Calculated properties

Crystal & Symmetry & Case & Theory & Result \\
\hline
ordered Mg0.5Hg0.25Cd0.25Se & I-42m & electron transport & HSE06 + SOC & 300 K Seebeck coefficient when doped to 1e+18 carriers per cubic centimeter -258 μV K⁻¹; 300 K Seebeck coefficient when doped to 1e+19 carriers per cubic centimeter -96 μV K⁻¹; 300 K Seebeck coefficient when doped to 1e+20 carriers per cubic centimeter -25 μV K⁻¹ \\
HfFeRuSi & F-43m & - & r2SCAN & maximum thickness-shear-mode (TSM) coupling coefficient k² 0.2 %; largest thin-film piezoelectric coefficient e31,f 0.34 C m⁻²; maximum thin-film energy harvesting figure of merit 0.27 GPa \\
BaBiO2I & Cmcm & at 300 K & r2SCAN & median group velocity of heat-carrying phonons along the direction of lowest thermal conductivity 1.1 km s⁻¹; median lifetime of heat-carrying phonons along the direction of lowest thermal conductivity 26 ps \\
YRhO3 & Pnma & at 600 K & r2SCAN & cubic anharmonicity of the forces at classical thermal amplitudes as a percentage of the harmonic term 21; four-phonon percentage of the total scattering rate of heat-carrying phonons 30; off-diagonal contribution to lattice thermal conductivity in percent 24 \\